1. LaIr3AuB [P6/mmm]: DFT (r2SCAN) E_f -0.60 eV per atom